Simulation summary

Crystal, Method, Remark, Result, observed
cubic ZrIr3 (100)/cubic Yb (100), r2SCAN+rVV10, -, work of separation 3.96 J/m²; shortest distance across 2.83 Å, -
Co (0001) on ZrO2 (110) (polar orthorhombic hafnia type), r2SCAN+rVV10, this method failed a lab check: a work of adhesion's change between two substrates, work of separation 1.68 J/m²; work of adhesion (at most twice the metal's surface energy) 1.68 J/m²; contact angle 110 degrees, "Co on ZrO2: work of adhesion 1.26 J/m² (liquid metal, in Ar + H2, sessile drop contact angle)"
La (111) on Mo-terminated CuAl2-structured Mo2B (001), r2SCAN+rVV10, -, work of separation 3.14 J/m²; work of adhesion (at most twice the metal's surface energy) 1.70 J/m²; contact angle 0 degrees; spacing 2.44 Å, -
Cu3Au-type HfIr3 (110)/cubic La2Hf2O7 (110), r2SCAN+rVV10, this method failed a lab check: work of separation, work of separation 1.52 J/m², -
Ccce AuSn4(001) on Fm-3m RbBr(100), r2SCAN+rVV10, this method failed a lab check: work of separation, work of separation 0.21 J/m², -
Cmc21 Rb2Se3(110) on Pnma SnSe(100), r2SCAN+rVV10, -, work of separation 0.27 J/m²; shortest distance across 3.06 Å; interface dipole -0.73 eV, -
Au (001) on C40-structured VSi2 (0001), r2SCAN+rVV10, -, work of separation 2.64 J/m²; work of adhesion (at most twice the metal's surface energy) 2.64 J/m²; spacing 2.07 Å, -
h-YInO3 (10-10)/hexagonal GdInO3 (10-10), r2SCAN+rVV10, -, work of separation 2.87 J/m²; shortest distance across 2.12 Å; interface dipole 0.06 eV, -
tetragonal HgCdTe2 (001) [zincblende (100)]/anti-K2NiF4-type Ca4Bi2O (001), r2SCAN+rVV10, -, work of separation 0.65 J/m²; shortest distance across 3.03 Å; interface dipole 0.92 eV, -
D0a Cu3Al (021)/cubic NdSe (100), r2SCAN+rVV10, -, work of separation 1.94 J/m²; shortest distance across 2.71 Å; contact potential 2.24 eV, -
rhombohedral KLaS2 (0001)/trigonal Ge2Sb2Te5 (0001), r2SCAN+rVV10, -, work of separation 0.23 J/m²; shortest distance across 3.63 Å; interface dipole -1.55 eV, -
orthorhombic ZrPtGe (100)/orthorhombic ScGe2 (010), r2SCAN+rVV10, -, work of separation 4.20 J/m²; shortest distance across 2.48 Å; contact potential -1.51 eV, -